Computed values

## ZnMoO4, Li substituting for Zn in a sheet, 1 in 6
r2SCAN meta-GGA results
largest spin moment on one atom: 0.089 μB

## Sr5CaZn6 in No. 12, Hf_Sr (site 3 of 3), 1-in-15 replacement
HSE06 hybrid DFT results
density of states within about 0.4 eV of the Fermi level: 0.630 states/eV per atom